Hg2Sr (P6/mmm) by SCAN (remark: doubtful) -> mean Fermi velocity 5.720 10⁵ m/s
InBNSb (P3m1) by PBE (remark: doubtful) -> mean Fermi velocity 3.800 10⁵ m/s
TiCoAgAl (P4mm) by WC (remark: doubtful) -> mean Fermi velocity 2.472 10⁵ m/s
BiAg2Li (Fm-3m) by PBE -> mean Fermi velocity 7.795 10⁵ m/s
AlBNSb (P3m1) by revTPSS (remark: doubtful) -> mean Fermi velocity 9.263 10⁵ m/s
NiPtCoFe (Pmmm), under uniaxial strain of +0.75% in the [010] direction by RPBE (remark: doubtful) -> mean Fermi velocity 3.846 10⁵ m/s
ZnAg (R-3m) by PBE (remark: doubtful) -> mean Fermi velocity 11.99 10⁵ m/s
Hg (P6/mmm), under uniaxial strain of +0.8% in the [0001] direction by LDA -> mean Fermi velocity 9.920 10⁵ m/s
AlSi3 (P-6m2) by LDA (remark: doubtful) -> mean Fermi velocity 12.49 10⁵ m/s
CsCl-type IrAl by PBEsol -> mean Fermi velocity 4.173 10⁵ m/s
TiTeSe (P3m1), lattice parameters set to PdTeSe values by optB88-vdW -> mean Fermi velocity 2.006 10⁵ m/s
MgAgAs-type NiErSb, -2.25% biaxial (001) strain at constant perpendicular cell length by LDA -> mean Fermi velocity 0.430 10⁵ m/s, spin polarisation near the Fermi level -93.94 %, largest spin moment on one atom 2.595 μB
nickeline (NiAs) (P6_3/mmc) by MS2 (remark: doubtful) -> mean Fermi velocity 6.206 10⁵ m/s
L10 CuNi (P4/mmm), under uniaxial strain of +0.5% in the [110] direction by LDA -> mean Fermi velocity 2.946 10⁵ m/s, energy relative to the unstrained cell 0.079 meV/atom, uniaxial stress, positive in tension 0.585 GPa
L12 Pt3Ti, biaxial ε∥ = +0.5%, (110) plane by WC -> mean Fermi velocity 2.761 10⁵ m/s
TaScLa2 (Pmm2) by LDA (remark: doubtful) -> mean Fermi velocity 2.462 10⁵ m/s